Computed values

According to ωB97M-V//ωB97X-D3(BJ), the gas-phase dissociative electron attachment e⁻ + Hf(SiCl3)Cl3 → HfCl3 + SiCl3⁻ (remark: not checked against measurements) has an Eth (thermochemical, 0 K) of -0.22 eV.